{"compound": "scandium vanadium rhodium boride Sc₂VRh₅B₂", "space_group": "P4/mbm, no. 127", "system": "Zr_V center, 1 in 4", "method": "SevenNet-l3i5 (machine-learned potential)", "substitution energy [eV]": -0.9}
{"compound": "CuBi intermetallic", "system": "Sb_Bi center (11-fold site) in a sheet, 1 in 16", "method": "optB88-vdW", "remark": "doubtful: it includes the strain energy of another functional's geometry", "substitution energy [eV]": 0.1}
{"compound": "Ti3TaC", "space_group": "C2/m", "system": "Si substituting for C, 1 in 6", "method": "GGA-PBEsol", "substitution energy [eV]": 2.5}
{"compound": "Ni6In2N", "space_group": "Fm-3m", "system": "Sn substituting for In, 1 in 8", "method": "r2SCAN meta-GGA", "substitution energy [eV]": 0.1}
{"compound": "magnesium cadmium zinc oxide MgCdZn₂O₄", "space_group": "Cmmm, no. 65", "system": "N_O center (next to 2 Cd, 2 Mg and 2 Zn), 1 in 16", "method": "GGA-PBEsol", "substitution energy [eV]": 4.9}
{"compound": "zinc silicate-II", "system": "Sn_Zn center, 1 in 8", "method": "HSE06 hybrid DFT", "remark": "doubtful: it includes the strain energy of another functional's geometry", "substitution energy [eV]": 2.4}
{"compound": "CuAu-ordered CuInS2", "space_group": "P-4m2", "system": "Ir substituting for In, 1 in 8", "method": "r²SCAN+rVV10", "substitution energy [eV]": 2.9}
{"compound": "scandium rhodium silicide ScRh₂Si₂", "space_group": "I4/mmm, no. 139", "system": "Pt_Rh center, 1 in 10", "method": "TM", "remark": "doubtful: it includes the strain energy of another functional's geometry", "substitution energy [eV]": 0.2}
{"compound": "Mg₃In intermetallic", "space_group": "P6₃/mmc, no. 194", "system": "Pb_In center, 1 in 12", "method": "r²SCAN+rVV10", "remark": "doubtful", "substitution energy [eV]": 0.2}
{"compound": "ReTa₃S₆Se₂", "space_group": "Cm, no. 8", "system": "P_Se center, 1 in 4", "method": "r²SCAN+D3(BJ)-ATM", "substitution energy [eV]": 1.5}
{"compound": "WNi₄ intermetallic", "space_group": "C2/m, no. 12", "system": "Au_Ni center, 1 in 24", "method": "r2SCAN meta-GGA", "substitution energy [eV]": 0.8}
{"compound": "Zr4NiSn", "space_group": "P4/mcc", "system": "Pb substituting for Sn, 1 in 4", "method": "GGA-PBEsol", "substitution energy [eV]": 0.9}
{"compound": "TiZrSi₂O₈", "space_group": "Cm, no. 8", "system": "Nb_Ti center, 1 in 4", "method": "r²SCAN+D3(BJ)-ATM", "substitution energy [eV]": 2.0}
{"compound": "G-phase Al₁₂Mn", "system": "Sn_Al center, 1 in 24", "method": "DFT-LDA", "remark": "doubtful: it includes the strain energy of another functional's geometry", "substitution energy [eV]": 0.7}
{"compound": "Sr₂Ca₂SbBiO", "space_group": "I4mm, no. 107", "system": "As_Bi center, 1 in 5", "method": "HSE06 hybrid DFT", "substitution energy [eV]": -0.5}
{"compound": "TiHf₂S₂Se₄", "space_group": "P3̄m1, no. 164", "system": "Nb_Hf center, 1 in 8", "method": "rev-vdW-DF2", "remark": "doubtful: it includes the strain energy of another functional's geometry", "substitution energy [eV]": 1.6}